{"compound": "trigonal Cd₂BeSe₃ (cadmium beryllium selenide)", "space_group": "P3m1", "method": "GGA-PBEsol", "lowest optical phonon at the zone centre (negative if imaginary) [cm⁻¹]": 29.50}
{"compound": "trigonal InGa₂YN₄ (indium gallium yttrium nitride)", "space_group": "P3m1", "method": "GGA-PBEsol", "lowest optical phonon at the zone centre (negative if imaginary) [cm⁻¹]": 52.44}